{"formula": "amorphous InGaZnO4 of low density (5.24 g/cm³)", "case": "In atom (bonded to 5 O; 3.05 Å from the defect) at interstitial H (charge -1; as a hydroxyl; nearest metals Zn at 2.3 Å, Zn at 2.6 Å, In at 2.9 Å, In at 3.0 Å and In at 3.3 Å)", "xc": "LAK on r2SCAN geometries", "remark": "such values missed their lab check, which had only other elements; a learned potential made the glass; metals trap two of the electrons, and in HSE06 such forms are almost never as stable as charge +1", "quadrupole coupling C_Q of ¹¹⁵In [MHz]": -223}
{"formula": "SiO2 in a low-density amorphous state", "case": "one triplet O2 molecule, min.-energy site, 1 cell, d(center–nearest atom) = 3.25 Å in pristine glass, min. contact d(O···O) = 3.19 Å", "xc": "r2SCAN on r2SCAN+rVV10 geometries", "remark": "not checked against measurements; the glass is a bond-switching model; the search can miss sites where the gas takes an electron or reacts", "solution energy (from the free gas, negative if bound) [eV]": -0.10}
{"formula": "clean Si(001)-2×1 having a lone gallium atom in the subsurface position just under the site", "case": "reaction AsH3(g) → AsH2* + H* (dissociative adsorption) at the two atoms of one dimer (bare Si and bare Si), 2.36 nm² supercell", "xc": "r2SCAN+rVV10", "remark": "this method missed its lab check on barriers", "transition-state energy (relative to the separated reactants) [eV]": -0.40, "reverse barrier [eV]": 2.06}
{"formula": "the gas-phase dissociation BCl2(acac) → BCl(acac) + Cl", "case": "acac: acetylacetonato", "xc": "ωB97M-V//ωB97X-D3(BJ)", "remark": "not checked against measurements", "bond dissociation energy at 0 K [eV]": 3.37}
{"formula": "reaction iPr-dad* → 2 CH3CH(CH3)NCH* on Ni/Si-terminated NiSi(111)", "case": "iPr-dad: 1,4-diisopropyl-1,4-diazabutadiene", "xc": "harmonic transition-state theory on r2SCAN+rVV10//rev-vdW-DF2", "remark": "the same calculation in rev-vdW-DF2 missed its lab check on barriers; the barrier may be too low, as DFT didn't follow the whole path", "log10 of the backward rate constant in s⁻¹ (300 °C, per site at unit coverages)": 4.8, "log10 of the reaction probability per collision from the gas (300 °C)": 0.0}
{"formula": "SiH3F(a) → SiH2F(a) + H(a) on the Si-terminated (110) face of Mo5Si3", "xc": "RPBE//rev-vdW-DF2", "remark": "the barrier may be too low, as DFT didn't follow the whole path; it probably has a faster way to split", "activation barrier from the adsorbed reactant [eV]": 0.02, "energy of the transition state relative to the gas-phase reactant [eV]": -0.61}
{"formula": "the aqueous cleavage of the Si-O bond of Si(OH)3-OCH3 (a cluster model of deposited SiO2) by OH⁻", "case": "3 further explicit waters, etchant at 1 mol/L, associative path", "xc": "ωB97M-V/C-PCM//B3LYP-D4", "remark": "this method missed its lab check; the change with temperature is unreliable", "log10 of the Eyring rate per bond in s⁻¹ (80 °C, 1 mol/L of etchant)": 5.9}
{"formula": "the aqueous cleavage of the Si-O bond of Si(OH)2-O in the ring Si(OH)2O(SiH2O)3 (a cluster model of SiO2) by water (helped by H3PO4)", "case": "3 further explicit waters, etchant at 1 mol/L, associative path", "xc": "ωB97M-V/C-PCM//B3LYP-D4", "remark": "this method missed its lab check", "Gibbs energy of the reactant complex relative to the separated reactants (25 °C) [kJ/mol]": 29.5, "Gibbs energy of the first intermediate relative to the separated reactants (adduct, 25 °C) [kJ/mol]": 105.3, "Gibbs energy of the second intermediate relative to the separated reactants (adduct, 25 °C) [kJ/mol]": 96.7, "Gibbs energy of the third transition state relative to the separated reactants (Si-O breaks, 25 °C) [kJ/mol]": 98.9, "Gibbs energy of the product complex relative to the separated reactants (25 °C) [kJ/mol]": 23.1}
{"formula": "amorphous Ga-Zn-O with Ga:Zn = 2:1", "case": "Ga atom (with a share of the trapped electrons; neighbours O at 1.88, 1.89 and 1.92 Å; nearest metal Ga at 2.59 Å; 1.58 Å from the defect) at an O vacancy (charge 0; the missing O was bonded to 2 Ga and 2 Zn; nearest metals Ga at 1.4 Å, Ga at 1.6 Å, Zn at 2.1 Å, Zn at 2.6 Å and Ga at 3.4 Å)", "xc": "LAK ΔSCF on r2SCAN geometries", "remark": "not checked against measurements; a learned potential made the glass", "core-level Ga 2p binding-energy shift (relative to its element's mean in the defect-free film) [eV]": -0.45}
{"formula": "gas-phase reaction Al(CH3CH2CH2CH2)(CH3)2 → Al(CH3) + CH3CH2CH2CH2CH3", "xc": "r2SCAN-D4//PBE0-D3(BJ)", "remark": "not checked against measurements", "reaction enthalpy at 298 K [kJ/mol]": 163.7}
{"formula": "free-standing cubic (P-43m) ZrO2(111) slab with 5 cation layers", "case": "at +3% biaxial strain, bare, held to its symmetry", "xc": "r2SCAN+rVV10", "remark": "not checked against measurements; keeps its phase only while its symmetry is held", "effective coordination number in cation layer 1 (counted from the polarization's positive face)": 6.1, "effective coordination number in cation layer 2 (counted from the polarization's positive face)": 7.0, "effective coordination number in cation layer 3 (counted from the polarization's positive face)": 7.1, "effective coordination number in cation layer 4 (counted from the polarization's positive face)": 7.0, "effective coordination number in cation layer 5 (counted from the polarization's positive face)": 5.9}
{"formula": "gaseous GaF2Br⁺", "case": "doublet, cation of: bromodifluorogallium", "xc": "ωB97X-D3(BJ)", "zero-point energy [eV]": 0.136}